According to LAK on r2SCAN geometries, a Ga atom (with a share of the trapped electrons; neighbours O at 1.96, 2.04, 2.10 and 2.20 Å; nearest metal In at 2.74 Å; 3.24 Å from the defect) at interstitial H (charge -1; as a hydroxyl; nearest metals Ga at 2.5 Å, Ga at 2.7 Å, In at 2.8 Å, Ga at 3.2 Å and Zn at 3.2 Å) in a-InGaZnO4 (remark: such values missed their lab check; a learned potential made the glass; it may ionize in a larger cell; metals trap two of the electrons, and in HSE06 such forms are almost never as stable as charge +1; includes a lasting rearrangement of the glass) has a ⁷¹Ga quadrupole coupling C_Q (eQV_zz/h) of -19.4 MHz and an asymmetry parameter of the nuclear quadrupole interaction of 0.20.